First-principles data

Ti₆Al₂O (P-3m1), P = 9 GPa | r2SCAN meta-GGA | reflectance at 589 nm 53.19 % | refractive index at a wavelength of 589 nm 3.232 | extinction coefficient at 589 nm 3.115 | refractive index at a wavelength of 193 nm 1.424 | extinction coefficient at 193 nm 1.904
W₂CoNiAl₄ (P4/mmm) | DFT (PBEsol) | reflectance at 589 nm 63.97 % | refractive index at a wavelength of 589 nm 3.277 | extinction coefficient at 589 nm 4.253 | refractive index at a wavelength of 193 nm 2.180 | extinction coefficient at 193 nm 2.213
Cs₃CrO₈ (I-42m) | TM | reflectance at 589 nm 12.75 % | refractive index at a wavelength of 589 nm 2.111 | extinction coefficient at 589 nm 0.005 | refractive index at a wavelength of 193 nm 1.739 | extinction coefficient at 193 nm 0.461
Ag₃GeS₄ (Pmn2₁), -2% strain applied along the [001] axis | r2SCAN meta-GGA | reflectance at 589 nm 12.95 % | refractive index at a wavelength of 589 nm 2.107 | extinction coefficient at 589 nm 0.167 | refractive index at a wavelength of 193 nm 2.253 | extinction coefficient at 193 nm 1.339
TaSi₂ (Pnma), with the lattice vectors of MoSi₂ | LAK | reflectance at 589 nm 38.31 % | refractive index at a wavelength of 589 nm 3.204 | extinction coefficient at 589 nm 1.761 | refractive index at a wavelength of 193 nm 2.728 | extinction coefficient at 193 nm 3.182; vs experiment: unstrained TaSi2 (P6222): refractive index = 3.607
Ti₄AlSn (P-6m2) | r2SCAN meta-GGA | reflectance at 589 nm 53.78 % | refractive index at a wavelength of 589 nm 3.414 | extinction coefficient at 589 nm 3.172 | refractive index at a wavelength of 193 nm 2.128 | extinction coefficient at 193 nm 2.207
GeS (Pmma) | rev-vdW-DF2 | reflectance at 589 nm 20.45 % | refractive index at a wavelength of 589 nm 2.618 | extinction coefficient at 589 nm 0.270 | refractive index at a wavelength of 193 nm 1.508 | extinction coefficient at 193 nm 2.445; vs experiment: GeS (Pnma): refractive index = 3.48 (at 589 nm)
CaSc₂CSn (P4/mmm) | r2SCAN meta-GGA | reflectance at 589 nm 46.36 % | refractive index at a wavelength of 589 nm 3.720 | extinction coefficient at 589 nm 2.337 | refractive index at a wavelength of 193 nm 1.320 | extinction coefficient at 193 nm 1.772
TeO2F2 (P4/mmm) | r²SCAN+D3(BJ) | reflectance at 589 nm 5.436 % | refractive index at a wavelength of 589 nm 1.608 | extinction coefficient at 589 nm 0.000 | refractive index at a wavelength of 193 nm 1.575 | extinction coefficient at 193 nm 0.134
NiBiNO (P4/nmm), P = 12 GPa | r²SCAN-L | reflectance at 589 nm 33.68 % | refractive index at a wavelength of 589 nm 3.231 | extinction coefficient at 589 nm 1.259 | refractive index at a wavelength of 193 nm 1.923 | extinction coefficient at 193 nm 2.179
NiAuIn4 (P4/mmm) | r2SCAN meta-GGA | reflectance at 589 nm 57.23 % | refractive index at a wavelength of 589 nm 3.375 | extinction coefficient at 589 nm 3.525 | refractive index at a wavelength of 193 nm 0.729 | extinction coefficient at 193 nm 1.793
ZrTaNb (P3m1), (0001) biaxial strain, ε = -2.4% | r2SCAN meta-GGA | reflectance at 589 nm 58.81 % | refractive index at a wavelength of 589 nm 2.103 | extinction coefficient at 589 nm 3.285 | refractive index at a wavelength of 193 nm 1.056 | extinction coefficient at 193 nm 2.877
NaS₂TaO₇ (Cmcm) | HSE06+D3(BJ) | reflectance at 589 nm 9.610 % | refractive index at a wavelength of 589 nm 1.899 | extinction coefficient at 589 nm 0.000 | refractive index at a wavelength of 193 nm 2.194 | extinction coefficient at 193 nm 1.513
Zr₅MoSi₄ (P4/m) | SCAN | reflectance at 589 nm 51.55 % | refractive index at a wavelength of 589 nm 3.412 | extinction coefficient at 589 nm 2.950 | refractive index at a wavelength of 193 nm 2.141 | extinction coefficient at 193 nm 2.416
CoNi₂Cu₅ (C2/m) | r2SCAN meta-GGA | reflectance at 589 nm 63.18 % | refractive index at a wavelength of 589 nm 2.217 | extinction coefficient at 589 nm 3.707 | refractive index at a wavelength of 193 nm 1.197 | extinction coefficient at 193 nm 1.901
LiMnBiO (Pmma) | r2SCAN meta-GGA | reflectance at 589 nm 49.04 % | refractive index at a wavelength of 589 nm 2.211 | extinction coefficient at 589 nm 2.654 | refractive index at a wavelength of 193 nm 1.437 | extinction coefficient at 193 nm 1.318
FeGeOS (P4/nmm) | r²SCAN+rVV10 | reflectance at 589 nm 12.62 % | refractive index at a wavelength of 589 nm 2.065 | extinction coefficient at 589 nm 0.244 | refractive index at a wavelength of 193 nm 1.905 | extinction coefficient at 193 nm 1.167
Cs₂PdZnBr₆ (I4/mmm) | r2SCAN meta-GGA | reflectance at 589 nm 15.37 % | refractive index at a wavelength of 589 nm 2.283 | extinction coefficient at 589 nm 0.109 | refractive index at a wavelength of 193 nm 2.178 | extinction coefficient at 193 nm 0.481
Au₆Al (R-3), P = 20 GPa | r2SCAN meta-GGA | reflectance at 589 nm 79.19 % | extinction coefficient at 589 nm 3.645 | extinction coefficient at 193 nm 1.424
VWZr₂C₄ (R-3m), with the lattice vectors of VWTi₂C₄ | r2SCAN meta-GGA | reflectance at 589 nm 47.52 % | refractive index at a wavelength of 589 nm 2.908 | extinction coefficient at 589 nm 2.625 | refractive index at a wavelength of 193 nm 2.260 | extinction coefficient at 193 nm 2.052
2H-WTe₂ (P6₃/mmc), +0.75% strain applied along the [11-20] axis | MN12-SX | reflectance at 589 nm 40.96 % | refractive index at a wavelength of 589 nm 4.362 | extinction coefficient at 589 nm 0.895 | refractive index at a wavelength of 193 nm 1.488 | extinction coefficient at 193 nm 2.446
InBiSb2S3Te3 (Pm) | mTASK | reflectance at 589 nm 44.26 % | refractive index at a wavelength of 589 nm 4.612 | extinction coefficient at 589 nm 1.266 | refractive index at a wavelength of 193 nm 0.895 | extinction coefficient at 193 nm 1.655
Ba₃In₂O₆ (I4/mmm), (001) biaxial strain, ε = -2.4% | SCAN0 (remark: doubtful) | reflectance at 589 nm 9.908 % | refractive index at a wavelength of 589 nm 1.919
Ga8Bi4As3Sb (P3m1) | DFT (PBEsol) | reflectance at 589 nm 47.59 % | refractive index at a wavelength of 589 nm 4.641 | extinction coefficient at 589 nm 1.897 | refractive index at a wavelength of 193 nm 0.861 | extinction coefficient at 193 nm 2.263
Y₂CoNi₄Si₃ (P-4m2), +1% strain applied along the [100] axis | DFT (PBEsol) | reflectance at 589 nm 54.82 % | refractive index at a wavelength of 589 nm 2.371 | extinction coefficient at 589 nm 3.103 | refractive index at a wavelength of 193 nm 1.916 | extinction coefficient at 193 nm 1.931
SnPb₃SSe₃ (I4mm) | TM | reflectance at 589 nm 51.02 % | refractive index at a wavelength of 589 nm 5.263 | extinction coefficient at 589 nm 1.938 | refractive index at a wavelength of 193 nm 1.255 | extinction coefficient at 193 nm 1.720
Ru₄Pd₄Ni (I4/mmm), +1% strain applied along the [001] axis | DFT (PBEsol) | reflectance at 589 nm 77.49 % | refractive index at a wavelength of 589 nm 2.626 | extinction coefficient at 589 nm 5.790 | refractive index at a wavelength of 193 nm 0.782 | extinction coefficient at 193 nm 2.095
Nb₃SnO₈ (P2) | DFT (PBEsol) | reflectance at 589 nm 25.10 % | refractive index at a wavelength of 589 nm 2.472 | extinction coefficient at 589 nm 1.071 | refractive index at a wavelength of 193 nm 1.642 | extinction coefficient at 193 nm 1.356
La2PdAs2 (P63/mmc), at 1.5 GPa | AM05 | reflectance at 589 nm 39.86 % | refractive index at a wavelength of 589 nm 3.544 | extinction coefficient at 589 nm 1.710 | refractive index at a wavelength of 193 nm 1.621 | extinction coefficient at 193 nm 2.243
NbAg₃ (P4/nmm) | WC | reflectance at 589 nm 67.34 % | refractive index at a wavelength of 589 nm 2.082 | extinction coefficient at 589 nm 4.001 | refractive index at a wavelength of 193 nm 0.978 | extinction coefficient at 193 nm 1.657
Sc3As2Se (P-3m1), +0.5% uniaxial strain along [11-20] | DFT (PBEsol) | reflectance at 589 nm 35.84 % | refractive index at a wavelength of 589 nm 3.285 | extinction coefficient at 589 nm 1.456 | refractive index at a wavelength of 193 nm 1.848 | extinction coefficient at 193 nm 2.014
Fr2PtF5 (P4/mmm) | DFT (PBEsol) (remark: doubtful: the k-mesh, or the interpolation on it, may be too coarse) | reflectance at 589 nm 0.394 % | refractive index at a wavelength of 589 nm 0.895 | extinction coefficient at 589 nm 0.056